Calculated properties

A neutral V-on-Ge antisite in V6IrGe (Pm-3) (32-atom cell) was studied in DFT (r2SCAN), where its mean outward displacement of first-shell atoms from the defect site equals -0.017 Å and its maximum atomic displacement in the host lattice equals 0.020 Å.